First-principles data

Within HSE06, As1 La2 Te1 (space group #123) is found to have a density of states within about 0.2 eV of the Fermi energy of 0.300 states/eV per atom, a ⟨vF⟩ of 8.412 10⁵ m/s, a Voigt–Reuss–Hill shear modulus of 37.12 GPa, a Young's modulus E in the Hill approximation of 93.77 GPa, a second-order elastic constant C11 of 114.0 GPa and a second-order elastic constant C12 of 65.65 GPa. Within r²SCAN+D3(BJ), CuZnI3Br (space group P1) is found to have a density of states within about 0.2 eV of the Fermi energy of 1.106 states/eV per atom. Within LDA, Ag1 Ba1 Ga1 Zn2 (space group #44) (at 2 gigapascals) is found to have a density of states within about 0.2 eV of the Fermi energy of 0.486 states/eV per atom. Mo4 Nb1 (space group #166) was studied in PBEsol, where its density of states within about 0.2 eV of the Fermi energy equals 0.509 states/eV per atom, its Voigt–Reuss–Hill shear modulus equals 116.7 GPa, its Young's modulus E in the Hill approximation equals 304.7 GPa, its second-order elastic constant C11 equals 407.9 GPa, its second-order elastic constant C12 equals 177.6 GPa and its second-order elastic constant C13 equals 197.3 GPa. Al3 Co2 (space group #164) was studied in AM05, where its density of states within about 0.2 eV of the Fermi energy equals 0.785 states/eV per atom. Within r2SCAN, Mn3 Pb1 (space group #225) (remark: not the ground state) is found to have a density of states within about 0.2 eV of the Fermi energy of 0.901 states/eV per atom, a ⟨vF⟩ of 3.148 10⁵ m/s, a spin polarization ratio near the Fermi energy of -70.06 % and a largest on-site spin moment of 4.099 μ_B. Within r²SCAN+rVV10, C1 N1 Ta1 Ti1 (space group #160) is found to have a density of states within about 0.2 eV of the Fermi energy of 0.323 states/eV per atom, a ⟨vF⟩ of 6.845 10⁵ m/s, a ħω_p (directional average) of 6.858 eV, an in-plane Drude plasma frequency of 7.551 eV, a Drude plasma energy ħω_p along the c axis of 5.202 eV and a directionally averaged resistivity–mean free path product of 8.329 10⁻¹⁶ Ω m². Cd1 Cu4 Nb1 (space group #216) was studied in vdW-DF-cx, where its density of states within about 0.2 eV of the Fermi energy equals 0.906 states/eV per atom.